Computed values

When the reaction [C6H6N]* + Hf(OiPr)4 → OiPr* + [C6H6N]Hf(OiPr)3 (Hf(OiPr)4 = tetraisopropoxohafnium) at a full inhibitor layer of aniline (bound by aniline + OH* → C6H6N* + H2O; 4.2 per nm²), less one molecule per cell, on amorphous HfO2 with 6.7 OH per nm² (1.19 nm² cell, gas at 10 Pa) is calculated with transition-state theory on ωB97M-V//r2SCAN+rVV10 (remark: not checked against measurements; from a constrained structure, not a true saddle; in the adsorbed product the ligand only bridges to the surface; one patch of a glass that a learned potential made; with estimated vibrations), the log10 of the reverse rate constant in s⁻¹ (250 °C) is 7.3.
When the reaction C8H17S* → C8H17* + S* at a full inhibitor layer of 1-octanethiol (bound by OctSH → C8H17S* + ½ H2; 5.7 per nm²) on bare Ru(0001) (1.57 nm² cell) is calculated with transition-state theory on optB88-vdW//r2SCAN+rVV10 (remark: r2SCAN+rVV10 missed its lab check on layers' densities and losses; the products may lie far above their lowest places; with estimated vibrations), the log10 of the reverse rate constant in s⁻¹ (250 °C) is 10.0.